Simulation summary

reaction Rh(C2H4)2(acac)(g) + 8 H2O(g) → Rh(s) + 2 C2H4(g) + 5 CO2(g) + 23/2 H2(g), acac: acetylacetonate by optB88-vdW//rev-vdW-DF2 (remark: this method missed its lab check, putting depositions too far uphill) → electronic reaction energy 4.15 eV, reaction free energy with each gas at 1 bar (200 °C) -3.38 eV, reaction free energy with each gas at 1 bar (300 °C) -4.49 eV, reaction free energy with each gas at 1 bar (400 °C) -5.62 eV
clean (0001) surface of ruthenium, reaction HfCl4 → HfCl3* + Cl* at a full inhibitor layer of diethyl disulfide (bound by Et2S2 → 2 C2H5S*; 2.5 per nm²), A = 1.57 nm² per cell by rev-vdW-DF2//r²SCAN+rVV10 (remark: not checked against measurements; the inhibitors move aside, over an unknown barrier) → reaction energy (from the separated reactants to the adsorbed products) -0.87 eV
La₂Si₂O₇ glass, reaction La-O + H2O → La-OH + H-O of one molecule with one La-O bond, at one 2.75 Å bond picked for a low transition state, with the attacked La bonded to 8 O, and the leaving O to 1 Si and 2 La at angles of 92° and 98° to the bond, in the product by r²SCAN+rVV10 (remark: a learned potential made the glass; other bonds change too; the attacked bond doesn't fully break; the product is barely a minimum) → Bader charge of the attacked La 2.22 e, Bader charge of the leaving O -1.50 e, Bader charge of the molecule's O -1.33 e, Bader charge of the transferred H 0.63 e
diffusion of the O vacancy along the (110) twin boundary in monoclinic ZrO2, charge state q = +2 by DD-PBE0 (remark: not checked against measurements; no finite-size charge correction; the two grains differ in potential) → migration barrier (along [001]) 0.79 eV, migration barrier (in the plane, perpendicular to [001]) 0.92 eV, migration barrier in the easiest direction minus the bulk's 0.05 eV